- ClH2Pr (space group R-3m): r²SCAN+rVV10 (remark: 4f levels left out) energy above the convex hull 0.0 meV per atom, ρ_calc 4.48 g cm⁻³